Calculated properties

Within DFT (r2SCAN), a (110)-oriented surface of Ca-Mg-Cu compound Ca₄MgCu in F4̄3m, no. 216 is found to have a specific surface energy of 0.64 J/m2.
Within the study of adsorption in HSE06+D4 (starting from r²SCAN's structures), a (101̄)-oriented surface of Ca1 O4 Sr1 in C2, no. 5 is found to have a fluorine adsorption energy E_ads at the HSE06-D4 level of 0.62 eV.
Ca3Cr2O7 in Cmc21 was studied in DFT (r2SCAN), where its maximum magnetic moment on an individual atom equals 1.56 μ_B, its J_s equals 0.00 T and its energetic preference for ferromagnetism over the lowest-lying alternative ordering equals -33 meV per magnetic atom.
Within HSE06+D3, In(TeO3)F in P21/c is found to have a computed direct band gap of 5.14 eV, a computed electronic band gap E_g with SOC included of 4.36 eV, a volumetric mass density of 5.60 g/cm³ and a formation energy with respect to competing phases of 22 meV/atom.
Within band alignment (HSE06, as a correction to r²SCAN), the (001) surface of GdTaO4 in I41/a is found to have a HSE06 electron injection barrier from cubic SiC of 2.01 eV, a HSE06 valence band offset (hole barrier) from cubic SiC of 1.94 eV and a HSE06 barrier height min(Φ_e, Φ_h) from SiC (cubic) for the most stable surface orientation of 1.94 eV.
Within r²SCAN+rVV10, Mg1 S1 Se1 Zn1 in P3m1, no. 156 is found to have an average volume per atom of 22.6 Å³ per atom.
the Cr-Ni-Sn compound CrNi₆Sn in P4/mmm, no. 123 was studied in DFT (r2SCAN), where its B_0 equals 191 GPa.
the scandium bismuth telluride Sc₃Bi₂Te in C2/m, no. 12 was studied in hybrid DFT (HSE06), where its computed bandgap equals 0.00 eV.
A (210)-oriented surface of cubic Nb₃Sn was studied in r²SCAN+rVV10, where its work function φ equals 4.20 eV.
Within DFT-PBEsol, the La-Ag-Al compound La₂Ag₅Al₅ in Pmmm, no. 47 is found to have a volumetric mass density of 6.75 g/cm³, a formation energy with respect to competing phases of -8 meV/atom and a N(E_F) of 0.34 per eV per atom.
Ba1 Ge1 Se4 Zn1 in Ama2, no. 40 was studied in DFT (r2SCAN), where its B_0 equals 33 GPa.
Within DFT (r2SCAN), the Rh-Zn-Ga compound Rh₂ZnGa in P4/mmm, no. 123 is found to have a magnetic moment per atom of 0.00 μ_B/atom.